DFT results

Crystal  System  Method  Remark  Result
polar o-phase (Pca21) ZrO$_2$(001) capacitor with VO$_2$-terminated SrVO$_3$(001) top and bottom electrodes shorted together  8 cation planes thick, cubic perovskite SrVO3 strained to fit the film, abrupt single-domain model, polarization counted from cubic fluorite  RPBE on r²SCAN+rVV10 geometries  not checked against measurements; the electrode is strained by up to 6.3%; an electrode reconstructed; sensitive to spin  E$_⊥$ in the film (normal to the film plane, negative if opposing P) 6.0 MV/cm
non-crystalline SiO$_2$ with 4.1 surface OH groups per square nanometer  reaction Mo(MeCp)(CO)2(NO) → Mo(MeCp)(CO)(NO)* + CO (Mo(MeCp)(CO)2(NO) = dicarbonyl(methylcyclopentadienyl)(nitrosyl)molybdenum), lateral cell area: 1.45 nm²  r²SCAN+rVV10  one patch of a glass that a learned potential made; the slab has a lower form  length of the new Mo-O bond in the product 2.24 Å